Compound & Space group & Theory & Incompressibility [GPa] \\
\hline
MgZnSeS & Pna2$_1$ & r2SCAN+rVV10 & 64 \\